{"compound": "NiCu11Ge3Sb", "space_group": "P21/m", "method": "HSE06", "ΔEf [eV atom⁻¹]": -0.04}
{"compound": "YCu3Au2", "space_group": "R3m", "system": "neutral Cu vacancy", "method": "r2SCAN", "change in net spin moment caused by a single vacancy [Bohr magnetons]": 0.00}